Simulation summary

PBEsol predicts that the (010) surface of GaAl3As3Sb in Cm (10.2 Å film) has a conduction band minimum below the vacuum level of 4.52 eV.

PBE+D3(BJ) gives a neutral S vacancy (site 6 of 8) in NbWMo2S8 in P1 (24-atom cell) (remark: doubtful: it relaxed to a cell whose proportions differ from the given one's by over 8%) an electronic DOS in a window of about ±0.4 eV centered on the Fermi energy of 0.243 states/eV per atom.

LDA predicts that the (101) surface of CsMn2P2 in I4/mmm (10.9 Å film) has an E_vac − E_F of 3.82 eV.

When bulk LiNbO3 (R3c) is measured, the smallest direct gap is 4.3 eV (single crystal, 298 K, direct transition). PBEsol predicts that a (11-20)-oriented ferroelectric lithium niobate surface in R3c (5.1-Å-thick slab) has a theoretical minimum vertical band gap of 3.593 eV.

PBE gives monoclinic CuIn2 in C2/m a cell volume per atom of 21.6 A^3/atom.

LDA predicts that monoclinic gold monoselenide (AuSe) in C2/m has a minimum interatomic distance of 2.461 Å.

r2SCAN gives a neutral Ru-on-Sb antisite in TaRuSb in F-43m (24-atom cell) a M_tot per cell of 1 Bohr magnetons and a maximum site-projected spin moment of 0.564 Bohr magnetons.

LDA gives a (0001)-oriented film of Mo3Sn (approximately 9 Å thick, with Ga on the outermost Sn sites) an E_vac − E_F of 5.10 eV.

rev-vdW-DF2 predicts that a 2D sheet of monoclinic Sb4Se3Te3 in C2/m (2L) has a conduction band minimum below the vacuum level of 4.85 eV.

PBE+D3(BJ) gives a 2D sheet of tetragonal zinc chloride (ZnCl2) in P42/nmc (5L) a theoretical electronic band gap of 3.89 eV.

r2SCAN gives a neutral Si vacancy (5-fold site) in BaPtSi3 in I4mm (25-atom cell) an average outward breathing displacement of the defect's nearest neighbours of 0.370 Å and a maximum displacement of a host atom from its unrelaxed position of 0.391 Å.

PBE predicts that cubic NiPdSi in F-43m has a cell parameter a of 5.539 Å, a ρ_calc of 7.550 g cm⁻³, an avg. NN distance r_NN of 2.399 Å and a minimum interatomic distance of 2.399 Å.

PBE gives the Cu_{Zn} defect in trigonal zinc silicon phosphide (ZnSiP2) in P3m1 (Cu doping level: 25%) (remark: doubtful: the k-mesh, or the interpolation on it, may be too coarse) an electronic DOS in a window of about ±0.4 eV centered on the Fermi energy of 0.220 states/eV per atom.

PBEsol predicts that the (111) facet of diamond (carbon) (12.3-Å-thick slab passivated with hydrogen) has a conduction band minimum below the vacuum level of 0.79 eV.

PET-OMat-S (machine-learned potential) gives a (100)-oriented tetragonal GaSn surface in I-4m2 (8.3-Å-thick slab) a surface energy per unit area of 0.36 J m-2.

PBEsol gives a (11-20)-oriented rhombohedral KTiS2 surface in R-3m (3.7-Å-thick slab) (remark: doubtful: it includes the strain energy of another functional's geometry) a surface energy per unit area of 0.30 J m-2.